First-principles data

At the transition-state theory on rev-vdW-DF2//r²SCAN+rVV10 level, the reaction O-H* + MoO2Cl2 → O-MoO2Cl* + HCl at a full inhibitor layer of bis(dimethylamino)dimethylsilane (bound by SiMe2(NMe2)2 + H* → SiC4H12N* + C2H7N; 1.7 per nm²) on amorphous HfO2 with 6.7 OH per nm² (1.19 nm² cell, gas at 10 Pa) (remark: not checked against measurements; a structure isn't fully relaxed; from a constrained structure, not a true saddle; one patch of a glass that a learned potential made; with estimated vibrations) shows a log₁₀ of the net reaction rate per surface site (s⁻¹) at 250 °C, side reactions ignored of 4.1, a log₁₀ of the net reaction rate per surface site (s⁻¹) at 400 °C, side reactions ignored of 3.5 and a log₁₀ of the net reaction rate per surface site (s⁻¹) at 550 °C, side reactions ignored of 2.8.